Calculated properties

Compound; Symmetry; System; Method; Remark; Energy of formation [eV]
LiBaF3; Pm-3m; neutral F vacancy, 40-atom cell, from the pure elements; SevenNet-l3i5 (machine-learned potential); -; 5.14
monoclinic ordered In0.2Ga0.8Sb; Cm; neutral point defect Vac_{Ga} (site 3 of 4), 30-atom cell, from the pure elements; PBE+D3(BJ); doubtful: it includes the strain energy of another functional's geometry; 1.71
hexagonal VTaSe4; P-6m2; neutral point defect Va_{Se} (next to 3 V), 24-atom cell, from the pure elements; PET-OMat-S (machine-learned potential); doubtful: it includes the strain energy of another functional's geometry; 1.74
monoclinic NiAl7; C2/m; neutral point defect C_{i}, 32-atom cell, from the pure elements; LDA; doubtful: it includes the strain energy of another functional's geometry; 1.41